Q: What does optB88-vdW//rev-vdW-DF2 give for the dissociation of adsorbed CH$_{3}$C(CH$_{2}$)CH$_{3}$ into adsorbed CH$_{3}$C(CH)CH$_{3}$ and H on Mo(110) (remark: the same calculation in rev-vdW-DF2 missed its lab check)?
A: The transition-state energy relative to the adsorbed reactant is 0.54 eV and the energy of the activated complex relative to the reactant in the gas phase is -0.97 eV.

Q: What does rev-vdW-DF2 give for the dissociation of adsorbed CH$_{3}$CH$_{2}$OH into adsorbed CH$_{2}$CH$_{2}$OH and H on Ru(0001) (remark: this method missed its lab check)?
A: The transition-state energy relative to the adsorbed reactant is 0.59 eV and the energy of the activated complex relative to the reactant in the gas phase is -0.24 eV.